DFT results

Within rMS-RPBEl, ScAg3P2O8 (space group #12) is found to have a formation energy per atom of -1.73 eV per atom.
Within hybrid DFT (HSE06), a (001) slab of LaNiCu2 (space group #2) (film 12.0 angstroms in thickness) (remark: doubtful: it includes the strain energy of another functional's geometry) is found to have an E_surf of 1.15 J/m2.
Within AM05, a (11-20) slab of TaW2MoN4 (space group #187) (film 5.7 angstroms in thickness) is found to have an electronic density of states near the Fermi level (within about 0.2 eV) of 0.493 states/eV per atom.
A (010) film of TiPd (film thickness ~11 Å, plane indexed on the ordered lattice) was studied in DFT (r2SCAN), where its electronic density of states near the Fermi level (within about 0.2 eV) equals 1.217 states/eV per atom.